Calculated properties

DD-r2SCANH with spin-orbit coupling gives rhombohedral potassium thioantimonite (No. 160) a theoretical band gap of 4.53 eV. an independent-particle absorption spectrum (r2SCAN+rVV10, shifted to HSE06's gap) predicts that hexagonal LiBaAs (No. 187) has an electronic permittivity by independent particles of 8.18, a long-wave birefringence by independent particles of 0.349, a long-wave refractive index by independent particles of 2.86, a spread of the onset of absorption between polarisations of 0.85 eV and a theoretical height of the onset of absorption above the band gap of 0.02 eV. PBEsol, from the optical spectrum gives fluorite-type PtGa2 (wavelength: 633, thickness: 10) a plasma energy of the free electrons of 8.26 eV. r2SCAN meta-GGA predicts that tetragonal MgMo2Si4 (No. 139) has a volume of 14.4 Å³/atom. a calculation of effective masses (r2SCAN on HSE06's structure, without spin-orbit coupling) gives orthorhombic CaZn4Se4S (No. 44) a mean hole mass of 1.29 mₑ, a density-of-states mass of the electrons of 0.187 mₑ, an electron mass in the lightest direction of 0.173 mₑ, an electron mass in the heaviest direction of 0.207 mₑ, an electrons' distance to the next band at their edge of 1.23 eV and a density-of-states mass of the holes of 3.292 mₑ. r2SCAN+U gives Na2ZnBeF6 (Fm-3m) a formation energy of -2.94 eV/atom. r2SCAN meta-GGA predicts that rhombohedral Th2Cu2Se (No. 166) has a density of 9.75 g/cm³, a cohesive energy of 5.24 eV/atom and a states at Fermi level of 0.809 per eV per atom. r2SCAN meta-GGA gives tetragonal Y2CuO2 (No. 139) a theoretical band gap of 0.00 eV. r2SCAN meta-GGA predicts that triclinic Li5Nb5W3O24 (No. 1) (remark: without LO-TO splitting) has a highest zone-center phonon frequency of 964 cm-1. DFT (PBEsol) predicts that cubic Zr6PdAl (No. 200) has a logarithmic mean energy of the phonons that couple of 13.5 meV, a London penetration depth without defects of 74 nm, a coherence length without defects of 48 nm, a spread of the superconducting gap over the Fermi surface of 30 % and a product of λ and the phonons' mean square energy of 179 meV². r2SCAN meta-GGA predicts that tetragonal CaMgPd2 (No. 123) has a density of 6.22 g/cm³, a cohesive energy of 3.64 eV/atom and a states at Fermi level of 0.386 per eV per atom. r2SCAN meta-GGA gives orthorhombic BPSe4 (No. 23) a mean electron effective mass of 0.77 m_e.